According to r2SCAN meta-GGA, Si substituting for As in Li4BaAs2 (R-3m) (1 in 14) (remark: doubtful: the moment doesn't fit the electron count, so bands are partly filled on this k-mesh) has a calculated widest DOS gap near the Fermi level EF of 0.743 eV and a calculated HOMO-LUMO gap of 0.000 eV.

According to WC, ScAl2 (11-20) (P6/mmm) (11.1 Å film) has a workfunction of 4.3 eV.

According to vdW-DF-C09, the (001) surface of Co2PtNi8 (C2/m) (10.7 Å film) has a density of electronic states g(E) within roughly 0.2 eV on either side of the Fermi level of 1.337 states/eV per atom, a spin polarization around the Fermi energy of -74.49 % and a largest on-site spin moment of 1.960 μ_B.

At the r2SCAN meta-GGA level, CoPt5Ni4 (110) (P4/mmm) (3.8 Å film) shows a workfunction of 5.3 eV.

According to r2SCAN meta-GGA, MgSc2Mn (P4/mmm) has a calculated energy band gap of 0.0 eV.

At the r2SCAN meta-GGA level, Pd15AuSn4 (P4/mmm) shows a density of electronic states g(E) within roughly 0.4 eV on either side of the Fermi level of 0.609 states/eV per atom.

According to r2SCAN meta-GGA, ZrNb2P (Cmcm) has a density of electronic states g(E) within roughly 0.4 eV on either side of the Fermi level of 0.476 states/eV per atom.

According to HISS, Pt4S2Se3Te3 (Pm) has a density of electronic states g(E) within roughly 0.4 eV on either side of the Fermi level of 0.166 states/eV per atom.

At the r²SCAN+rVV10 level, Si on the N site (site 2 of 3) in wurtzite-derived Zn3MoN4 (1 in 16) (remark: doubtful) shows a calculated widest DOS gap near the Fermi level EF of 0.495 eV.

At the r²SCAN+rVV10 level, Sn substituting for Ni in NiB (Cmcm) (1 in 12) shows an energy of substitution of 5.4 eV.

According to rev-vdW-DF2, ZrW4Mo5 (P4/mmm) (remark: doubtful: it includes the strain energy of another functional's geometry) has a formation enthalpy of 0.0 eV per atom.

At the PBEsol+DMFT level, Nb on the Ti site in ilmenite-type nickel titanate (1 in 8) (remark: not the ground state) shows a maximum PM-phase persistent d-shell moment of 1.867 μ_B and a largest unscreened (instantaneous) d-shell local moment of 1.906 μ_B.